Calculated properties

When the (100) Nb8 Ni1 surface (I4/mmm) (14.3 Å thick film) is calculated with r2SCAN+rVV10, the vacuum work function is 3.75 eV.